First-principles data

- RuCp2 adsorbed on bare TiN(111), ending in Ti, not dissociated, surface concentration 1.08E14 cm-2: r2SCAN+rVV10 (remark: partly dissociated, with a bond stretched by over 18%; may include a change of the slab's magnetic state; the slab's magnetism is unchecked; the slab's magnetism is probably much exaggerated; at best metastable, as a reacted form is lower in r2SCAN+rVV10) largest adsorption-induced change in C-C bond length 0.139 Å, maximum change in C–H bond length upon adsorption 0.071 Å